Simulation summary

N12 gives the point defect Eu_Ga in NaCl-type GaN (on 1 of 27 sublattice sites) a net spin moment of the cell of 6 μB and a largest spin moment on one atom of 6.128 μB.

r²SCAN gives Ge3La2Pt2Si in Amm2 a formation energy of -1.0 eV/atom.

r2SCAN+SOC predicts that the point defect Pt_Au (5-fold site) in Au3In4La in P4/mmm (on 1 of 12 sublattice sites) (remark: doubtful: it includes the strain energy of another functional's geometry) has a substitution energy of -0.4 eV.

HSE predicts that BaCo3NiO8 in R-3m has a largest spin moment on one atom of 0.286 μB.

GGA-PBEsol gives Cu3Sn in Pm-3m a density of states within about 0.2 eV of the Fermi level of 0.276 states/eV per atom and a mean Fermi velocity of 10.94 10⁵ m/s.

HSE gives the point defect Al_Ga (next to 1 Ga, 1 S and 2 Te) in a sheet of Ga3SSeTe (with 16.7% aluminum) a calculated widest gap near the Fermi level of 2.346 eV and a calculated gap between filled and empty levels of 2.346 eV.

GGA-PBEsol gives Cu2Ni7 in P-31m a volume of 11 Å³/atom.

r2SCAN+rVV10 gives the neutral point defect Zn_i in NiPdZn5 in P4/mmm (supercell of 28 atoms) a density of states within about 0.4 eV of the Fermi level of 0.318 states/eV per atom.

GGA-PBEsol predicts that H substituting for O (4-fold site) in GdNbO4 in C2/c (3.12% H) has a net spin moment of the cell of 55 μB and a largest spin moment on one atom of 6.867 μB.

r2SCAN+rVV10 predicts that a (110)-oriented surface of InMgNiRh in F-43m (8.8 Å thick layer) has a density of states within about 0.2 eV of the Fermi level of 0.495 states/eV per atom.

HSE predicts that C substituting for N (next to 1 Y and 5 Zr) in YZr2N3 in I4/mmm (1 in 15) has a density of states within about 0.4 eV of the Fermi level of 0.200 states/eV per atom.

GGA-PBEsol predicts that a neutral Ge-on-Si antisite (site 1 of 3) in Sn2GeSi in Cm (24-atom cell) (remark: doubtful: the average over energy may be far from the value at the Fermi level itself, and can even change the other way) has a density of states within about 0.4 eV of the Fermi level of 0.082 states/eV per atom.

HSE predicts that Cd substituting for Lu in zircon-type LuVO4 in I41/amd (1 in 8) has a net spin moment of the cell of 1 μB.

r²SCAN predicts that the point defect Ga_Sb in Ge2SbSc4 in I-42d (on 1 of 4 sublattice sites) has a density of states within about 0.4 eV of the Fermi level of 0.655 states/eV per atom.

r²SCAN gives a (110)-oriented surface of NiRuSn2Ta2 in I-42d (6.4 Å thick layer) a work function of 4.6 eV.

OFR2 predicts that the (001) surface of Nb2MoGe6 in C222 (6.7 Å film) has a density of states within about 0.2 eV of the Fermi level of 0.881 states/eV per atom.

r²SCAN gives Ag4CO6Si in Pm a shear modulus (Hill average) of 19.70 GPa, a Young's modulus (Hill average) of 55.02 GPa, a Poisson's ratio (Hill average) of 0.396, a longitudinal speed of sound in a polycrystal of 4.281 km/s, a transverse speed of sound in a polycrystal of 1.774 km/s and an elastic Debye temperature of 257.2 K.

r²SCAN gives the point defect Ni_Pd in Pd2Sc3Zn7 in C2/m (on 1 of 6 sublattice sites) a lattice constant a of 8.930 Å, a lattice constant b of 5.154 Å, a lattice constant c of 8.919 Å, a mean distance from the doped site to its 6 nearest neighbours of 2.535 Å and a change in volume per atom of -0.842 %.

EV93 predicts that the neutral point defect Pt_Ta in MnPt2Ta in P4/mmm (supercell of 32 atoms) has a density of states within about 0.4 eV of the Fermi level of 0.449 states/eV per atom, a spin polarisation near the Fermi level of -50.90 %, a net spin moment of the cell of 20.22 μB and a largest spin moment on one atom of 3.216 μB.

HSE gives the neutral point defect V_Rh in Au2RhSc in P4/mmm (32-atom cell, chemical potentials of the pure elements) (remark: doubtful: it includes the strain energy of another functional's geometry) a formation energy of 2.2 eV.

r²SCAN predicts that C2Cr4PZn in P-6m2 (remark: doubtful: it includes the strain energy of another functional's geometry) has a formation energy of 0.0 eV/atom.

HSE gives the point defect Ir_W in AlO4W in C2/m (on 1 of 6 sublattice sites) a substitution energy of 4.3 eV.

PET-OMat-S+D3(BJ) (machine-learned potential) gives a (100)-oriented surface of CoNa2O4Sr in I-4 (5.7 Å thick layer) a surface energy of 0.9 J/m2.

mBEEF gives the neutral point defect V_Te in Pb3Se3SnTe in Amm2 (supercell of 32 atoms) a calculated gap between filled and empty levels of 0.000 eV.